{"formula": "ordered SrBiO2Br0.5Cl0.5", "sg": "Amm2, orthorhombic", "case": "-2.25% biaxial strain in (001), no Poisson relaxation", "xc": "DFT-PBE", "directional harmonic mean hole mass ⟨1/mh*⟩⁻¹ [m_0]": 2.485, "energy difference ΔE with respect to the unstrained lattice [meV/atom]": 9.993, "average in-plane normal stress (+ tensile, − compressive) [GPa]": -3.250}
{"formula": "rhombohedral NbLiO3", "sg": "R3c, rhombohedral", "case": "+1.5% (0001) biaxial strain", "xc": "DFT-PBE", "directional harmonic mean hole mass ⟨1/mh*⟩⁻¹ [m_0]": 2.205, "energy difference ΔE with respect to the unstrained lattice [meV/atom]": 2.820, "average in-plane normal stress (+ tensile, − compressive) [GPa]": 2.930}
{"formula": "InGaS2", "sg": "P63mc", "xc": "PBE+D3", "directional harmonic mean hole mass ⟨1/mh*⟩⁻¹ [m_0]": 0.313, "isotropic shear modulus μ (Hill approximation) [GPa]": 21.55, "Hill-averaged Young's modulus [GPa]": 54.11, "C11 [GPa]": 88.38, "C12 [GPa]": 25.97}
{"formula": "ordered SrHf0.5Zr0.5O3", "sg": "Pmm2, orthorhombic", "xc": "optB88-vdW", "remark": "doubtful", "directional harmonic mean hole mass ⟨1/mh*⟩⁻¹ [m_0]": 1.259}
{"formula": "CsBrF", "sg": "I4/mmm, tetragonal", "case": "+1.5% biaxial strain in (001), no Poisson relaxation", "xc": "DFT-PBE", "remark": "doubtful", "directional harmonic mean hole mass ⟨1/mh*⟩⁻¹ [m_0]": 3.200}
{"formula": "α-Hg2MoO4", "sg": "C2/c", "case": "+0.8% uniaxial strain along [001]", "xc": "r²SCAN+rVV10", "directional harmonic mean hole mass ⟨1/mh*⟩⁻¹ [m_0]": 0.562, "energy difference ΔE with respect to the unstrained lattice [meV/atom]": 0.168, "longitudinal stress in uniaxial tension (+) or compression (−) [GPa]": 0.522}
{"formula": "ordered ZnS0.5Se0.5", "sg": "P-4m2, tetragonal", "case": "+1.5% (110) biaxial strain", "xc": "PBE+D3(BJ)", "directional harmonic mean hole mass ⟨1/mh*⟩⁻¹ [m_0]": 0.303, "energy difference ΔE with respect to the unstrained lattice [meV/atom]": 2.255, "average in-plane normal stress (+ tensile, − compressive) [GPa]": 1.158}
{"formula": "AlScLa2O6", "sg": "I4/m, tetragonal", "case": "+1.5% biaxial strain in (100), no Poisson relaxation", "xc": "DFT-PBEsol", "directional harmonic mean hole mass ⟨1/mh*⟩⁻¹ [m_0]": 1.004, "energy difference ΔE with respect to the unstrained lattice [meV/atom]": 6.966, "average in-plane normal stress (+ tensile, − compressive) [GPa]": 6.448}